Relaxed structures from a DFT study of Ca on Ga's site next to F on O's site in Ga2O3 (C2/m)

They can include metastable forms and reference structures, such as a clean host or a free molecule. Learned potentials proposed many of the starting structures, and made any amorphous part.

A periodic cell (CaFGa67O101, charge +1, net moment 1 μB), relaxed in HSEsol:
170
Lattice="-3.3306 -4.5281 -11.1936 -1.3762 -12.0749 5.5968 -10.7897 6.0374 -5.5968" pbc="T T T"
Ga -13.425 1.494 -15.14
O -12.94 -4.545 -13.381
O -12.961 -1.513 -13.388
O -12.938 1.515 -13.389
Ga -10.105 -0.007 -12.851
Ga -10.114 -3.032 -12.839
O -9.122 -4.543 -12.551
O -9.13 -1.522 -12.545
Ga -13.316 -6.043 -12.228
Ga -13.297 -3.028 -12.243
Ga -13.279 0.003 -12.238
O -11.446 -3.02 -11.553
O -11.428 -0.001 -11.553
O -11.431 -6.064 -11.534
O -5.355 -4.535 -11.511
O -7.371 -6.056 -10.904
O -13.486 -4.538 -10.852
O -13.48 -1.509 -10.85
O -13.501 -7.567 -10.836
O -7.406 -3.047 -10.82
Ga -11.637 -10.587 -10.175
Ga -5.519 -6.098 -10.17
Ga -11.637 -4.508 -10.166
Ga -5.545 -3.013 -10.183
Ga -11.619 -1.503 -10.155
Ga -11.609 1.516 -10.152
Ga -11.644 -7.539 -10.138
O -9.745 -4.482 -9.871
Ga -8.8 -9.082 -9.799
O -3.646 -6.044 -9.806
O -9.728 -1.501 -9.824
O -9.712 1.511 -9.846
O -9.679 -7.514 -9.668
Ga -8.729 -5.956 -9.709
Ga -8.737 -2.995 -9.518
Ga -8.755 0.002 -9.51
O -11.962 -12.084 -9.009
O -11.975 -9.08 -9.044
O -5.894 -7.578 -8.979
O -12.001 -6.01 -9.038
O -11.969 -3.009 -9.005
O -5.87 -1.537 -9.001
O -11.957 0.009 -9.009
O -11.939 3.031 -9.005
O -5.985 -4.614 -8.946
F -8.177 -9.307 -8.026
O -7.983 -5.663 -8.026
O -8.29 -12.097 -7.753
O -8.272 -2.939 -7.763
O -8.25 0.029 -7.771
Ga -5.4 -10.587 -7.254
Ga -11.575 -9.076 -7.269
Ga -11.586 -6.011 -7.266
Ga -5.413 -13.589 -7.247
Ga -5.315 -7.556 -7.23
Ga -5.39 -4.534 -7.192
Ga -11.483 -3.017 -7.248
Ga -5.417 -1.511 -7.237
Ga -11.493 0.005 -7.249
Ga -11.47 3.018 -7.249
O -4.418 -12.091 -6.962
O -10.496 -10.551 -6.999
O -4.387 -9.094 -6.98
O -10.7 -7.54 -7.023
O -4.376 -6.021 -6.979
O -10.485 -4.547 -7.013
O -4.417 -3.019 -6.975
O -10.51 -1.501 -6.954
O -10.498 1.507 -6.96
O -10.503 4.531 -6.945
Ca -8.589 -7.512 -6.788
Ga -8.618 -13.626 -6.628
Ga -8.61 -4.397 -6.564
Ga -2.526 -3.021 -6.628
Ga -8.615 -1.453 -6.608
Ga -8.603 1.533 -6.629
Ga -8.66 -10.704 -6.49
O -6.745 -10.588 -5.982
O -6.742 -13.599 -5.948
O -12.841 -9.077 -5.931
O -6.566 -7.552 -5.886
O -12.85 -6.009 -5.927
O -6.715 -4.482 -5.931
O -6.727 -1.493 -5.935
O -6.728 1.522 -5.948
O -2.689 -4.531 -5.253
O -8.783 -12.142 -5.194
O -8.751 -9.199 -5.246
O -8.743 -5.872 -5.236
O -8.776 -2.961 -5.217
O -2.684 -1.507 -5.25
O -8.769 0.018 -5.232
O -8.772 3.025 -5.248
Ga -6.876 -9.057 -4.573
Ga -12.96 -7.539 -4.558
Ga -6.885 -6.035 -4.56
Ga -6.891 0.009 -4.553
Ga -6.896 3.017 -4.562
Ga -6.884 -12.092 -4.534
Ga -6.88 -2.999 -4.543
O -11.046 -7.534 -4.257
O -5.046 -15.131 -4.198
O -4.998 -12.097 -4.237
O -4.987 -9.083 -4.22
O -4.994 -6.034 -4.216
O -11.097 -4.51 -4.243
O -4.987 -3.011 -4.223
O -11.093 -1.5 -4.228
O -4.999 0.005 -4.228
O -11.081 1.51 -4.231
Ga -10.084 -9.061 -3.968
Ga -4.021 -7.559 -3.964
Ga -10.082 -6.004 -3.967
Ga -4.009 -4.53 -3.963
Ga -4.005 -1.5 -3.966
Ga -10.09 3.016 -3.953
Ga -4.036 -13.616 -3.94
Ga -4.007 -10.589 -3.942
Ga -10.115 -3.007 -3.932
Ga -10.097 0 -3.94
O -7.216 -10.578 -3.414
O -7.276 -7.547 -3.418
O -7.219 -4.51 -3.408
O -7.234 -1.503 -3.4
O -7.24 1.511 -3.406
O -3.545 -13.593 -2.187
O -3.55 -10.581 -2.18
O -9.64 -9.05 -2.2
O -3.553 -7.561 -2.199
O -9.636 -6.02 -2.196
O -3.531 -4.536 -2.209
O -9.632 -3.021 -2.18
O -3.525 -1.511 -2.211
O -3.544 1.493 -2.185
Ga -6.785 -7.543 -1.659
Ga -6.785 -4.526 -1.66
Ga -6.779 -10.562 -1.648
Ga -6.787 -1.52 -1.646
O -5.803 -12.08 -1.364
O -5.799 -9.049 -1.363
O -5.793 -6.032 -1.357
O -11.889 -4.528 -1.345
O -5.793 -3.024 -1.297
Ga -9.98 -7.54 -1.064
Ga -3.884 -6.057 -1.076
Ga -3.868 -3.028 -1.099
Ga -3.89 -0.015 -1.065
Ga -3.917 -12.08 -1.028
Ga -3.903 -9.064 -1.042
Ga -9.987 -4.525 -1.038
O -2.025 -9.056 -0.359
O -8.117 -7.543 -0.367
O -2.029 -6.037 -0.361
O -2.014 -3.031 -0.354
O -8.089 -4.514 -0.342
O -10.165 -6.041 0.341
O -4.044 -4.527 0.302
O -4.078 -10.553 0.358
O -4.068 -7.54 0.357
Ga -2.206 -10.563 1.046
Ga -2.194 -7.553 1.028
Ga -2.178 -4.55 1.041
O -6.407 -6.07 1.345
O -6.38 -9.05 1.378
Ga -5.398 -10.56 1.648
Ga -5.378 -7.556 1.666
O -2.533 -12.078 2.2
O -2.556 -9.053 2.19
O -2.539 -6.047 2.181
Ga -2.074 -12.076 3.96

A periodic cell (CaFGa67O101), relaxed in HSEsol:
170
Lattice="-3.3306 -4.5281 -11.1936 -1.3762 -12.0749 5.5968 -10.7897 6.0374 -5.5968" pbc="T T T"
Ga -13.432 1.502 -15.14
O -12.944 -4.538 -13.387
O -12.965 -1.51 -13.384
O -12.946 1.516 -13.385
Ga -10.109 -3.03 -12.841
Ga -10.11 -0.009 -12.846
O -9.114 -4.535 -12.568
O -9.128 -1.519 -12.547
Ga -13.302 -6.044 -12.24
Ga -13.302 -3.026 -12.241
Ga -13.301 0.006 -12.235
O -11.428 -6.054 -11.552
O -5.349 -4.53 -11.553
O -11.445 -3.014 -11.559
O -11.436 -0.002 -11.552
O -13.475 -7.554 -10.852
O -7.381 -6.044 -10.863
O -13.476 -4.529 -10.857
O -7.393 -3.033 -10.828
O -13.484 -1.506 -10.847
Ga -11.641 -10.59 -10.176
Ga -11.617 -4.509 -10.173
Ga -5.501 -3.023 -10.159
Ga -11.619 -1.504 -10.157
Ga -11.621 -7.537 -10.148
Ga -5.52 -6.046 -10.141
Ga -11.62 1.512 -10.148
O -9.734 -4.492 -9.887
Ga -8.81 -9.079 -9.79
O -3.621 -6.049 -9.833
O -9.729 -1.51 -9.829
O -9.722 1.499 -9.837
O -9.699 -7.523 -9.722
Ga -8.707 -5.964 -9.58
Ga -8.729 -3.008 -9.535
Ga -8.755 -0.009 -9.509
O -11.992 -9.084 -9.053
O -11.964 -12.088 -9.006
O -5.878 -7.562 -8.976
O -12.006 -6.008 -9.047
O -5.814 -4.521 -9.023
O -11.975 -3.007 -9.01
O -5.845 -1.521 -8.999
O -11.962 0.004 -9.005
O -11.942 3.029 -9
F -8.189 -9.305 -8.016
O -8.122 -5.776 -7.906
O -8.268 -2.954 -7.781
O -8.258 0.017 -7.768
O -8.293 -12.097 -7.745
Ga -11.601 -9.084 -7.277
Ga -11.587 -6.003 -7.275
Ga -5.419 -4.525 -7.252
Ga -5.403 -13.589 -7.244
Ga -5.394 -10.583 -7.248
Ga -5.339 -7.545 -7.219
Ga -11.497 -3.008 -7.249
Ga -5.405 -1.51 -7.235
Ga -11.494 0.008 -7.246
Ga -11.482 3.021 -7.24
O -4.408 -12.087 -6.964
O -10.505 -10.55 -6.994
O -4.393 -9.083 -6.975
O -10.737 -7.55 -7.03
O -4.395 -6.014 -6.972
O -10.529 -4.529 -6.983
O -4.419 -3.018 -6.958
O -10.513 -1.498 -6.958
O -10.502 1.511 -6.958
O -10.498 4.528 -6.963
Ca -8.63 -7.529 -6.735
Ga -8.608 -13.633 -6.616
Ga -8.609 -4.478 -6.637
Ga -2.541 -3.022 -6.623
Ga -8.615 -1.484 -6.616
Ga -8.605 1.52 -6.624
Ga -8.664 -10.71 -6.48
O -6.741 -10.593 -5.978
O -6.727 -13.591 -5.945
O -12.853 -9.086 -5.927
O -6.573 -7.571 -5.863
O -12.851 -6.008 -5.925
O -6.707 -4.487 -5.94
O -6.726 -1.491 -5.943
O -6.725 1.515 -5.948
O -8.78 -12.147 -5.188
O -8.754 -9.236 -5.21
O -8.747 -5.878 -5.186
O -2.697 -4.536 -5.242
O -8.774 -2.98 -5.243
O -2.687 -1.507 -5.24
O -8.769 0.01 -5.235
O -8.767 3.015 -5.245
Ga -6.873 -9.06 -4.559
Ga -12.963 -7.542 -4.561
Ga -6.894 -6.035 -4.565
Ga -6.888 -3.014 -4.568
Ga -6.892 -0.002 -4.554
Ga -6.895 3.012 -4.561
Ga -6.864 -12.095 -4.535
O -11.05 -7.543 -4.255
O -4.982 -15.093 -4.24
O -4.973 -12.086 -4.235
O -4.979 -9.081 -4.208
O -5 -6.035 -4.201
O -11.104 -4.513 -4.226
O -4.993 -3.007 -4.219
O -11.089 -1.507 -4.231
O -4.999 0.004 -4.23
O -11.076 1.508 -4.232
Ga -10.096 -9.074 -3.952
Ga -4.022 -7.553 -3.957
Ga -10.09 -6.01 -3.951
Ga -4.021 -4.525 -3.954
Ga -10.1 -3.017 -3.954
Ga -4.008 -1.501 -3.953
Ga -10.087 3.015 -3.95
Ga -3.992 -13.594 -3.939
Ga -3.986 -10.579 -3.937
Ga -10.097 -0.004 -3.945
O -7.197 -10.584 -3.407
O -7.269 -7.553 -3.404
O -7.212 -4.509 -3.408
O -7.231 -1.512 -3.406
O -7.241 1.507 -3.408
O -3.533 -13.588 -2.177
O -3.541 -10.573 -2.172
O -9.64 -9.059 -2.19
O -3.553 -7.554 -2.19
O -9.635 -6.03 -2.185
O -3.536 -4.525 -2.198
O -9.626 -3.024 -2.195
O -3.535 -1.509 -2.197
O -3.545 1.496 -2.185
Ga -6.781 -7.541 -1.651
Ga -6.779 -4.523 -1.663
Ga -6.771 -10.563 -1.642
Ga -6.771 -1.518 -1.649
O -5.792 -12.077 -1.355
O -5.796 -9.048 -1.352
O -11.876 -4.529 -1.366
O -5.791 -6.031 -1.344
O -5.787 -3.025 -1.307
Ga -9.983 -7.546 -1.054
Ga -3.882 -6.046 -1.067
Ga -3.872 -3.013 -1.066
Ga -3.91 -12.077 -1.021
Ga -3.902 -9.057 -1.032
Ga -9.98 -4.525 -1.042
Ga -3.886 -0.012 -1.039
O -2.034 -9.042 -0.351
O -8.114 -7.551 -0.361
O -2.028 -6.032 -0.355
O -8.088 -4.523 -0.351
O -2.017 -3.023 -0.343
O -10.161 -6.05 0.34
O -4.045 -4.527 0.318
O -4.079 -10.549 0.364
O -4.071 -7.532 0.368
Ga -2.204 -10.559 1.047
Ga -2.193 -7.547 1.036
Ga -2.176 -4.529 1.05
O -6.38 -9.052 1.38
O -6.412 -6.073 1.354
Ga -5.398 -10.562 1.655
Ga -5.381 -7.556 1.675
O -2.534 -12.079 2.191
O -2.558 -9.048 2.195
O -2.53 -6.038 2.186
Ga -2.069 -12.076 3.948
